Computed values

With r2SCAN meta-GGA, we obtain for ScNi2Ge [Cmcm] a ΔHf of -0.6 eV/atom.

Calculations on LaHf2N3 [P-3m1] (ISPIN = 1) with r2SCAN meta-GGA yield a bulk modulus of 203 GPa.